Computed values

Heusler Pd<sub>2</sub>HfSn [Fm-3m, cubic] / DFT-r2SCAN / E<sub>f</sub> -0.71 eV/atom